DFT results

Q: What does DFT (r2SCAN) give for a Ga atom (bonded to 4 O and 1 H; to 4 O without the defect; 1.57 Å from the defect) at an O vacancy holding one H (charge -1; as H on metal; the missing O was bonded to 2 In and 1 Ga; nearest metals Ga at 1.6 Å, In at 2.1 Å, In at 2.7 Å, Ga at 3.5 Å and Ga at 3.6 Å) in amorphous InGaZnO4 (cooled at 270 K/ps) (remark: not checked against measurements; a learned potential made the glass; it may ionize in a larger cell; metals trap two of the electrons, and in HSE06 such forms are almost never as stable as charge +1; without the cell's charged background, about 0.2 eV higher per unit of positive charge; with the core hole its sign may differ)?
A: The initial-state ΔBE(Ga 1s) vs. the Ga mean in the defect-free film is 0.33 eV and the initial-state Ga 1s core-level shift (CLS) from the same atom's binding energy in the pristine structure is 0.02 eV.